Calculated properties

LaMgSn2 (space group I-42m), p-type transport; r²SCAN + spin-orbit coupling (remark: The undoped crystal's own electrons and holes change the coefficient by 10 μV/K or more up to 10²¹ per cm³ at 300 K, up to 10²¹ at 600 K and up to 10²¹ at 900 K, and the second set's often at heavier doping and lower temperature too. Those values hang on the overlap, and on giving electrons and holes the same relaxation time. r2SCAN can close a real gap. HSE06 gives these bands no gap); maximum S²σ/τ at 300 K: 1.4 ×10¹⁰ W/(m K² s); maximum S²σ/τ at 600 K: 4.4 ×10¹⁰ W/(m K² s); maximum S²σ/τ at 900 K: 6.2 ×10¹⁰ W/(m K² s)
Bi4MgO8 (space group P-1), negative charge carriers (e⁻); HSE06 + spin-orbit coupling; maximum S²σ/τ at 300 K: 8.7 ×10¹⁰ W/(m K² s); maximum S²σ/τ at 600 K: 19 ×10¹⁰ W/(m K² s); maximum S²σ/τ at 900 K: 29 ×10¹⁰ W/(m K² s)
SrAgScS3 (space group P21/m), negative charge carriers (e⁻); HSE06 + spin-orbit coupling; maximum S²σ/τ at 300 K: 4.3 ×10¹⁰ W/(m K² s); maximum S²σ/τ at 600 K: 11 ×10¹⁰ W/(m K² s); maximum S²σ/τ at 900 K: 18 ×10¹⁰ W/(m K² s)
NaSrP (space group P-62m), holes; r²SCAN + spin-orbit coupling; maximum S²σ/τ at 300 K: 10 ×10¹⁰ W/(m K² s); maximum S²σ/τ at 600 K: 28 ×10¹⁰ W/(m K² s); maximum S²σ/τ at 900 K: 43 ×10¹⁰ W/(m K² s)
BiInTe3 (space group P21/m), p-type transport; r²SCAN + spin-orbit coupling (remark: The undoped crystal's own electrons and holes change the coefficient by 10 μV/K or more up to 10¹⁹ per cm³ at 300 K, up to 10²⁰ at 600 K and up to 10²⁰ at 900 K, and the second set's often at heavier doping and lower temperature too. Those values, of which some even have their sign reversed, hang on the gap, and on giving electrons and holes the same relaxation time. r2SCAN usually makes a gap too narrow. HSE06 gives these bands a gap of 0.24 eV); max. power factor/τ (Seebeck magnitude ≥ 100 μV/K, T = 600 K): 15 ×10¹⁰ W/(m K² s)
MoCr2Si6 (space group C222), p-type transport; r²SCAN + spin-orbit coupling (remark: The undoped crystal's own electrons and holes change the coefficient by 10 μV/K or more up to 10¹⁹ per cm³ at 600 K and up to 10²⁰ at 900 K, and the second set's often at heavier doping and lower temperature too. Those values hang on the gap, and on giving electrons and holes the same relaxation time. HSE06 gives these bands a gap of 1.10 eV); max. power factor/τ (Seebeck magnitude ≥ 100 μV/K, T = 300 K): 10 ×10¹⁰ W/(m K² s)
Cd2Sn2SbP3 (space group C2), p-type transport; r²SCAN + spin-orbit coupling (remark: The undoped crystal's own electrons and holes change the coefficient by 10 μV/K or more up to 10¹⁸ per cm³ at 600 K and up to 10¹⁹ at 900 K, and the second set's often at heavier doping and lower temperature too. Those values, of which some even have their sign reversed, hang on the gap, and on giving electrons and holes the same relaxation time. r2SCAN usually makes a gap too narrow. HSE06 gives these bands a gap of 0.79 eV); maximum S²σ/τ at 300 K: 9.8 ×10¹⁰ W/(m K² s); maximum S²σ/τ at 600 K: 33 ×10¹⁰ W/(m K² s); maximum S²σ/τ at 900 K: 58 ×10¹⁰ W/(m K² s)
ferroelectric SrBi2Nb2O9, p-type transport; r²SCAN + spin-orbit coupling; maximum S²σ/τ at 300 K: 15 ×10¹⁰ W/(m K² s); maximum S²σ/τ at 600 K: 22 ×10¹⁰ W/(m K² s); maximum S²σ/τ at 900 K: 24 ×10¹⁰ W/(m K² s)